{"formula": "Fe₂AlB₂(101) surface", "sg": "P4/mbm", "case": "film 8.8 angstroms in thickness", "xc": "PBEsol+DMFT", "maximum long-time d-shell magnetic moment in the paramagnetic phase [Bohr magnetons]": 0.842, "maximum short-time (τ = 0) d-shell moment [Bohr magnetons]": 1.871, "quasiparticle mass enhancement 1/Z": 1.901}
{"formula": "CrIr(110) surface", "sg": "P4/mmm", "case": "film 13.1 angstroms in thickness", "xc": "PBEsol+DMFT", "maximum long-time d-shell magnetic moment in the paramagnetic phase [Bohr magnetons]": 2.380, "maximum short-time (τ = 0) d-shell moment [Bohr magnetons]": 3.031}
{"formula": "LaPtPdIn", "sg": "P63mc", "case": "(10-10) surface, 4.0 Å film", "xc": "PBEsol+DMFT", "maximum long-time d-shell magnetic moment in the paramagnetic phase [Bohr magnetons]": 0.014, "maximum short-time (τ = 0) d-shell moment [Bohr magnetons]": 0.718, "quasiparticle mass enhancement 1/Z": 1.005}
{"formula": "Fe₃Pt₂Ni₅", "sg": "P4/mmm", "case": "Co_Ni (site 2 of 3), 20% Co-doped", "xc": "PBEsol+DMFT", "maximum long-time d-shell magnetic moment in the paramagnetic phase [Bohr magnetons]": 2.400, "maximum short-time (τ = 0) d-shell moment [Bohr magnetons]": 2.692}
{"formula": "HfVS4", "sg": "P-3m1", "case": "Lu substituting for Hf, 1 in 6", "xc": "PBEsol+DMFT", "maximum long-time d-shell magnetic moment in the paramagnetic phase [Bohr magnetons]": 0.981, "maximum short-time (τ = 0) d-shell moment [Bohr magnetons]": 1.950}
{"formula": "TaCrB2", "sg": "Pm", "xc": "PBEsol+DMFT", "maximum long-time d-shell magnetic moment in the paramagnetic phase [Bohr magnetons]": 0.259, "maximum short-time (τ = 0) d-shell moment [Bohr magnetons]": 1.874, "quasiparticle mass enhancement 1/Z": 1.195}
{"formula": "TaVO₅", "sg": "Pnma", "case": "Ge_O (site 3 of 4), 1 of 20 replaced", "xc": "PBEsol+DMFT", "maximum long-time d-shell magnetic moment in the paramagnetic phase [Bohr magnetons]": 1.917, "maximum short-time (τ = 0) d-shell moment [Bohr magnetons]": 2.156}
{"formula": "FeAg₃C₆N₆", "sg": "P3̄1m", "case": "B_C, 1 of 12 replaced", "xc": "PBEsol+DMFT", "maximum long-time d-shell magnetic moment in the paramagnetic phase [Bohr magnetons]": 0.873, "maximum short-time (τ = 0) d-shell moment [Bohr magnetons]": 1.641}
{"formula": "CrAl₄", "case": "(101) thin film, film thickness ca. 12 Å, Miller indices {215} referred to the underlying tetragonal lattice", "xc": "PBEsol+DMFT", "maximum long-time d-shell magnetic moment in the paramagnetic phase [Bohr magnetons]": 2.450, "maximum short-time (τ = 0) d-shell moment [Bohr magnetons]": 3.014}
{"formula": "Rh₂In₃", "case": "(0001) thin film, about 11 Å thick, with aluminum in place of the outermost indium", "xc": "PBEsol+DMFT", "maximum long-time d-shell magnetic moment in the paramagnetic phase [Bohr magnetons]": 0.042, "maximum short-time (τ = 0) d-shell moment [Bohr magnetons]": 1.117, "quasiparticle mass enhancement 1/Z": 1.063}
{"formula": "Sc₂Mn₃Ge", "sg": "P6₃/mmc", "xc": "PBEsol+DMFT", "maximum long-time d-shell magnetic moment in the paramagnetic phase [Bohr magnetons]": 0.545, "maximum short-time (τ = 0) d-shell moment [Bohr magnetons]": 2.115, "quasiparticle mass enhancement 1/Z": 1.527}
{"formula": "CoNiAl₆", "sg": "R3m", "case": "neutral Al_Ni, supercell of 32 atoms", "xc": "PBEsol+DMFT", "maximum long-time d-shell magnetic moment in the paramagnetic phase [Bohr magnetons]": 0.637, "maximum short-time (τ = 0) d-shell moment [Bohr magnetons]": 1.516}
{"formula": "Sr₂TiCrO₆", "sg": "Fm3̄m", "xc": "PBEsol+DMFT", "maximum long-time d-shell magnetic moment in the paramagnetic phase [Bohr magnetons]": 1.888, "maximum short-time (τ = 0) d-shell moment [Bohr magnetons]": 2.297}
{"formula": "MnFe₂Al", "sg": "I4/mmm", "case": "Ir_Fe, 1 of 16 replaced", "xc": "PBEsol+DMFT", "maximum long-time d-shell magnetic moment in the paramagnetic phase [Bohr magnetons]": 2.420, "maximum short-time (τ = 0) d-shell moment [Bohr magnetons]": 2.851}
{"formula": "La₂NiPtO₆", "sg": "C2/m", "case": "Cr_Ni, 1 of 4 replaced", "xc": "PBEsol+DMFT", "remark": "not the ground state", "maximum long-time d-shell magnetic moment in the paramagnetic phase [Bohr magnetons]": 3.416, "maximum short-time (τ = 0) d-shell moment [Bohr magnetons]": 3.565}
{"formula": "Nb2FeB2", "sg": "P4/mbm", "xc": "PBEsol+DMFT", "maximum long-time d-shell magnetic moment in the paramagnetic phase [Bohr magnetons]": 1.668, "maximum short-time (τ = 0) d-shell moment [Bohr magnetons]": 2.213}
{"formula": "KH₄MnO₂Cl₃", "sg": "P1̄", "case": "S_O (site 2 of 2), 1 of 8 replaced", "xc": "PBEsol+DMFT", "maximum long-time d-shell magnetic moment in the paramagnetic phase [Bohr magnetons]": 4.864, "maximum short-time (τ = 0) d-shell moment [Bohr magnetons]": 4.878}
{"formula": "Fe₄Pd₅(100) surface", "sg": "I4/mmm", "case": "film 8.0 angstroms in thickness", "xc": "PBEsol+DMFT", "maximum long-time d-shell magnetic moment in the paramagnetic phase [Bohr magnetons]": 2.752, "maximum short-time (τ = 0) d-shell moment [Bohr magnetons]": 2.924}
{"formula": "VMnFeCo(110) surface", "sg": "F4̄3m", "case": "film 4.0 angstroms in thickness", "xc": "PBEsol+DMFT", "maximum long-time d-shell magnetic moment in the paramagnetic phase [Bohr magnetons]": 3.491, "maximum short-time (τ = 0) d-shell moment [Bohr magnetons]": 3.659}
{"formula": "CoTeS₂", "sg": "R3̄m", "xc": "PBEsol+DMFT", "maximum long-time d-shell magnetic moment in the paramagnetic phase [Bohr magnetons]": 0.137, "maximum short-time (τ = 0) d-shell moment [Bohr magnetons]": 1.309}
{"formula": "Cs2MnCl4Br2", "sg": "I4/mmm", "xc": "PBEsol+DMFT", "maximum long-time d-shell magnetic moment in the paramagnetic phase [Bohr magnetons]": 3.256, "maximum short-time (τ = 0) d-shell moment [Bohr magnetons]": 3.467}
{"formula": "Fe₂Co₃Ni₃", "sg": "P1̄", "xc": "PBEsol+DMFT", "maximum long-time d-shell magnetic moment in the paramagnetic phase [Bohr magnetons]": 1.555, "maximum short-time (τ = 0) d-shell moment [Bohr magnetons]": 2.273, "quasiparticle mass enhancement 1/Z": 2.516}
{"formula": "rutile VO2", "sg": "P42/mnm", "xc": "PBEsol+DMFT", "maximum long-time d-shell magnetic moment in the paramagnetic phase [Bohr magnetons]": 0.646, "maximum short-time (τ = 0) d-shell moment [Bohr magnetons]": 1.571}
{"formula": "FeCo₅(101̄0) surface", "sg": "P6̄2m", "case": "film 7.4 angstroms in thickness", "xc": "PBEsol+DMFT", "maximum long-time d-shell magnetic moment in the paramagnetic phase [Bohr magnetons]": 1.719, "maximum short-time (τ = 0) d-shell moment [Bohr magnetons]": 2.352, "quasiparticle mass enhancement 1/Z": 3.565}